Simulation summary

- monoclinic Sn5Se4 (P21/c): r2SCAN+rVV10 V/N 28.8 Å³ per atom